First-principles data

Formula; Symmetry; System; Functional; Remark; Atomic spin population (Voronoi partitioning) [electrons]
zinc-blende SiGe; F-43m; interstitial Fe, an ordered alloy, charge 0, spin 1, about Td symmetry, nucleus: Ge with 4 Si at 2.40 Å, 4.8 Å from the atom with the most spin, mean of 4 alike; r²SCAN on HSE06 geometries; -; -0.001
Si; -; V_Si–O_i pair, charge -1, spin 1/2, about C2v symmetry, nucleus: Si with 4 Si at 2.36 to 2.37 Å, 6.08 Å from the atom with the most spin, mean of 2 alike; r²SCAN on HSE06 geometries; -; 0.014
alpha-quartz SiO2; -; P_Si–O_i pair, charge 0, spin 1/2, about C2 symmetry, nucleus: Si with 4 O at 1.60 to 1.64 Å, 4.04 Å from the atom with the most spin, mean of 2 alike; DD-PBE0 on HSE06 geometries; -; 0.000
beta-Si3N4; No. 176; O_N–P_Si pair, charge +1, spin 1/2, on the N site with 3 Si at a mean 1.73 Å, about Cs symmetry, nucleus: P with 3 N at 1.65 to 1.66 Å, part of the defect and with the most spin; r²SCAN on HSE06 geometries; this charge is never the stable one; 0.526
monoclinic HfO2; -; Ta_Hf, charge 0, spin 1/2, about C1 symmetry, nucleus: Hf with 7 O at 2.04 to 2.26 Å, 3.29 Å from the atom with the most spin; PBEsol on HSE06 geometries; -; 0.003
A-type La2O3; -; O_i, charge +1, spin 1/2, about Ci symmetry, nucleus: La with 7 O at 2.29 to 2.73 Å, 2.58 Å from the atom with the most spin, mean of 2 alike; DD-PBE0 on HSE06 geometries; this charge is never the stable one; -0.001
4H-SiC; No. 186; Ti_i, 4H polytype, charge +2, spin 1, about C3v symmetry, nucleus: Si with 4 C at 1.78 to 2.05 Å and 1 Ti at 2.22 Å, 2.22 Å from the atom with the most spin, mean of 3 alike; r²SCAN on HSE06 geometries; -; 0.057
AlN; -; O_N–H_i pair, charge +1, spin 1/2, about Cs symmetry, nucleus: Al with 4 N at 1.88 to 1.90 Å, 3.96 Å from the atom with the most spin, mean of 2 alike; DD-PBE0 on HSE06 geometries; this charge is never the stable one; 0.013
C; No. 227; V_C–H_i pair, charge -2, spin 1/2, about Cs symmetry, nucleus: C with 4 C at 1.51 to 1.56 Å, 1.51 Å from the atom with the most spin, mean of 2 alike; r²SCAN on HSE06 geometries; -; 0.005